formula, system, method, harmonic wavenumber (intensity-weighted mean) [cm-1]
"Si(100)-(2×1) with coadsorbed NH₂ and H (one pair per dimer, all NH₂ along one edge of the dimer row)", "band of the Si-H stretch of SiH bonded to three Si (2 modes per cell) at the reacting site before the step N-H* + MoO2Cl2 → N-MoO2Cl* + HCl, computational cell 1.2 nm² in area", GGA-PBEsol, 2064